Calculated properties

rev-vdW-DF2 predicts that a two-dimensional (2D) nanosheet of 1T-CrTe<sub>2</sub> (space group P-3m1) (layer count 2) has a DOS within ~0.2 eV of E<sub>F</sub> of 0.615 states/eV per atom, a near-E<sub>F</sub> spin polarization of 49.64 % and a largest on-site spin moment of 2.682 μB.
GGA-PBE gives γ-AlTi a DOS within ~0.2 eV of E<sub>F</sub> of 0.899 states/eV per atom and an avg. Fermi velocity v<sub>F</sub> of 3.711 10⁵ m/s.
r²SCAN gives Si<sub>2</sub>Sn(110) (space group I4<sub>1</sub>/amd) (t<sub>film</sub> = 3.5 Å) a DOS within ~0.2 eV of E<sub>F</sub> of 0.513 states/eV per atom.
vdW-DF predicts that Ge<sub>2</sub>Hf(001) (space group Cmcm) (t<sub>film</sub> = 9.4 Å) (remark: doubtful) has a DOS within ~0.2 eV of E<sub>F</sub> of 0.348 states/eV per atom.
GGA-PBEsol gives C<sub>3</sub>Nb<sub>2</sub>Ta(001) (space group I4/mmm) (t<sub>film</sub> = 20.2 Å) a DOS within ~0.2 eV of E<sub>F</sub> of 0.327 states/eV per atom.
r²SCAN gives a film with its surfaces parallel to the (100) planes of AsNbSi (t ≈ 10 Å, outermost As atoms replaced with N) a DOS within ~0.2 eV of E<sub>F</sub> of 0.337 states/eV per atom.
LDA predicts that C<sub>2</sub>Ca(001) (space group Cmcm) (t<sub>film</sub> = 9.5 Å) has a DOS within ~0.2 eV of E<sub>F</sub> of 0.106 states/eV per atom.
GGA-PBE predicts that CoNiSi<sub>2</sub>(010) (space group Pmc2<sub>1</sub>) (t<sub>film</sub> = 5.8 Å) has a DOS within ~0.2 eV of E<sub>F</sub> of 0.773 states/eV per atom.
LDA predicts that Fe<sub>2</sub>Si (space group P-3m1) has a DOS within ~0.2 eV of E<sub>F</sub> of 0.697 states/eV per atom, a near-E<sub>F</sub> spin polarization of 28.58 % and a largest on-site spin moment of 2.556 μB.
GGA-PBEsol gives AlCoCu(110) (space group I4mm) (t<sub>film</sub> = 4.0 Å) a DOS within ~0.2 eV of E<sub>F</sub> of 0.932 states/eV per atom, a near-E<sub>F</sub> spin polarization of -45.43 % and a largest on-site spin moment of 1.121 μB.
AM05 gives NbTa (space group Cmmm) a DOS within ~0.2 eV of E<sub>F</sub> of 1.365 states/eV per atom and an avg. Fermi velocity v<sub>F</sub> of 5.500 10⁵ m/s.
LDA gives GeSi<sub>3</sub>Zr<sub>2</sub>(001) (space group C2/m) (t<sub>film</sub> = 22.3 Å) a DOS within ~0.2 eV of E<sub>F</sub> of 0.228 states/eV per atom.
optB88-vdW predicts that a sheet of WMoS2Te2 (space group Pm) (2 layers) has a DOS within ~0.2 eV of E<sub>F</sub> of 0.250 states/eV per atom.
LDA predicts that MnP-type NiSi(001) (space group Pnma) (t<sub>film</sub> = 5.6 Å) has a DOS within ~0.2 eV of E<sub>F</sub> of 0.601 states/eV per atom.
vdW-DF predicts that CoNi<sub>2</sub>(0001) (space group P-3m1) (t<sub>film</sub> = 18.0 Å) has a DOS within ~0.2 eV of E<sub>F</sub> of 1.234 states/eV per atom, a near-E<sub>F</sub> spin polarization of -75.01 % and a largest on-site spin moment of 1.700 μB.
GGA-PBE gives MnP-type PtSi(001) (t<sub>film</sub> = 14.9 Å) a DOS within ~0.2 eV of E<sub>F</sub> of 0.359 states/eV per atom.
GGA-PBEsol predicts that a film with its surfaces parallel to the (110) planes of CdPtY (t ≈ 8 Å, outermost Cd atoms replaced with Zn) has a DOS within ~0.2 eV of E<sub>F</sub> of 0.614 states/eV per atom.
revPBE predicts that a film with its surfaces parallel to the (100) planes of Au<sub>2</sub>CuPt<sub>3</sub> (thickness ≈ 9 Å, indices referred to the ordered cell, In substituted for the outermost Au) (remark: doubtful) has a DOS within ~0.2 eV of E<sub>F</sub> of 0.593 states/eV per atom.
GGA-PBEsol predicts that the (10-10) surface of hcp La (space group P63/mmc) (15.9 Å film) (remark: doubtful: the k-mesh, or the interpolation on it, may be too coarse) has a DOS within ~0.2 eV of E<sub>F</sub> of 1.740 states/eV per atom.
r²SCAN predicts that the (11-20) surface of Si2CGe (space group P3m1) (5.2 Å film) has a DOS within ~0.2 eV of E<sub>F</sub> of 0.182 states/eV per atom.
GGA-PBEsol predicts that MoSi<sub>4</sub>Ti(110) (space group F222) (t<sub>film</sub> = 8.1 Å) has a DOS within ~0.2 eV of E<sub>F</sub> of 0.515 states/eV per atom.
GGA-PBEsol gives Al<sub>2</sub>OsRh (space group Fm-3m) a DOS within ~0.2 eV of E<sub>F</sub> of 0.317 states/eV per atom and an avg. Fermi velocity v<sub>F</sub> of 8.016 10⁵ m/s.
LDA gives rutile CrO<sub>2</sub>(100) (t<sub>film</sub> = 4.4 Å) a DOS within ~0.2 eV of E<sub>F</sub> of 0.370 states/eV per atom, a near-E<sub>F</sub> spin polarization of 100 % and a largest on-site spin moment of 2.178 μB.
LDA predicts that a film with its surfaces parallel to the (10-10) planes of NTa (t ≈ 7 Å, outermost Ta atoms replaced with Nb) has a DOS within ~0.2 eV of E<sub>F</sub> of 0.424 states/eV per atom.